| Formula | Space group | Functional | Remark | Result |
|---|---|---|---|---|
| SrPH | R3m, No. 160 | PBEsol+D3 | - | hole mass (harmonic mean over directions) 0.284 m_e; shear modulus (Hill average) 25.94 GPa; Young's modulus (Hill average) 64.76 GPa; elastic constant C11 78.73 GPa; elastic constant C12 28.12 GPa |
| Cs₂MgBr₄ | I4/mmm, No. 139 | DFT (PBEsol) | doubtful | hole mass (harmonic mean over directions) 1.502 m_e |
| SiC3N4 | Pm | DFT (PBEsol) | - | hole mass (harmonic mean over directions) 0.696 m_e; shear modulus (Hill average) 197.4 GPa; Young's modulus (Hill average) 473.0 GPa; highest zone-centre vibration of the computed cell 1223 cm⁻¹; energy of mixing from CN and SiN in the Pnnm structure 227.2 meV/atom; Poisson's ratio (Hill average) 0.198 |
| AgSc2AsSe2 | I-4m2 | optB88-vdW | - | hole mass (harmonic mean over directions) 0.947 m_e |
| Cu₂CoIrS₄ | Pm, No. 6 | LDA+U | doubtful | hole mass (harmonic mean over directions) 1.160 m_e |
| LiCuSc₂Te₄ | I-42m, No. 121 | HSE12 | doubtful | hole mass (harmonic mean over directions) 1.335 m_e |
| CaZn₇O₈ | P3m1, No. 156 | DFT (PBEsol) | - | hole mass (harmonic mean over directions) 0.604 m_e; shear modulus (Hill average) 34.66 GPa; Young's modulus (Hill average) 95.64 GPa; elastic constant C11 183.1 GPa; elastic constant C12 115.5 GPa |
| TiSnPt₂S₇Te | Cm, No. 8 | OFR2 | - | hole mass (harmonic mean over directions) 0.674 m_e |